First-principles data

Calculations on the reaction Mo((CH3)3CN)* → Mo(CH3C(CH2)(CH3)N)* + H* on Mo(110) with harmonic transition-state theory on optB88-vdW//rev-vdW-DF2 (remark: the same calculation in rev-vdW-DF2 missed its lab check on barriers; the barrier may be too low, as DFT didn't follow the whole path) yield a log10 of the backward rate constant in s⁻¹ (300 °C, per site at unit coverages) of 4.8.